First-principles data

tetragonal Au2CoO2Se2Sr2 in I4/mmm, tetragonal
functional: DFT-LDA
DOS near EF (about ±0.2 eV): 0.472 states/eV per atom
spin polarization near the Fermi level: -82.36 %
largest local magnetic moment (spin contribution): 1.969 Bohr magnetons

monoclinic ordered Y2S0.5Te2.5 in C2/m, monoclinic
functional: optB88-vdW
DOS near EF (about ±0.2 eV): 0.188 states/eV per atom

trigonal IrNiPt in P3m1, trigonal
functional: r2SCAN meta-GGA
remark: doubtful
DOS near EF (about ±0.2 eV): 1.264 states/eV per atom

orthorhombic Al3TaTi2 in Cmmm, orthorhombic
functional: DFT (PBEsol)
DOS near EF (about ±0.2 eV): 0.660 states/eV per atom

rhombohedral Co2CuSc4 in R-3m, rhombohedral
functional: GAM
remark: doubtful: it relaxed to a cell whose proportions differ from the given one's by over 8%
DOS near EF (about ±0.2 eV): 1.015 states/eV per atom

monoclinic FeMn2Ni in P2/m, monoclinic, lattice parameters set to FePd2Ni values
functional: r²SCAN+SOC
DOS near EF (about ±0.2 eV): 0.820 states/eV per atom
largest local magnetic moment (spin contribution): 3.651 Bohr magnetons
largest absolute orbital contribution to an atom's magnetic moment: 0.055 Bohr magnetons

tetragonal Al2CoTi in P4/mmm, tetragonal
functional: TPSS
DOS near EF (about ±0.2 eV): 0.742 states/eV per atom
mean magnitude of the group velocity on the Fermi surface: 3.212 10⁵ m/s

In5N2Sb3 in Imm2, +0.8% uniaxial strain along [010]
functional: MS1
DOS near EF (about ±0.2 eV): 0.250 states/eV per atom